Computed values

formula & space group & method & remark & lowest optical phonon at the zone centre (negative if imaginary) [cm⁻¹] \\
\hline
Ba$_{2}$Pd$_{4}$AuSb$_{3}$ & P$\bar{4}$m2 & PBEsol & - & -26.32 \\
CsAlS$_{2}$ & R$\bar{3}$m & PBEsol & - & 70.32 \\
Ru$_{3}$Co$_{2}$Ga$_{5}$ & R$\bar{3}$m & MACE-MPA-0 (machine-learned potential) & - & 80.97 \\
Pt$_{5}$Ni$_{7}$ & C222 & MACE-MPA-0 (machine-learned potential) & - & 61.25 \\
C$_{14}$H$_{12}$N$_{2}$O$_{4}$ & P$\bar{1}$ & PET-OMAD-S+D3(BJ) (machine-learned potential) & - & 30.92 \\
Ca$_{8}$Zn$_{6}$CdSn & Cmmm & PET-OMat-S (machine-learned potential) & - & 38.90 \\
PtAu$_{3}$Cu$_{2}$Al$_{10}$ & Amm2 & EAM (force field) & doubtful: it relaxed to a cell whose proportions differ from the given one's by over 8% & 46.85 \\
Sc$_{2}$LiGa$_{2}$ & P4/mbm & HSE06 & - & 81.89 \\
RbKSc2P2O & I4mm & SevenNet-l3i5 (machine-learned potential) & - & 66.75 \\
Au2AlBSe4 & I-4 & PET-OMAD-S+D3(BJ) (machine-learned potential) & - & -29.69 \\
Ti$_{4}$FeNi$_{3}$ & P4/mmm & EAM (force field) & - & 101.8 \\
Mg$_{2}$ZrAg & I4/mmm & PET-OMat-S (machine-learned potential) & - & 64.52 \\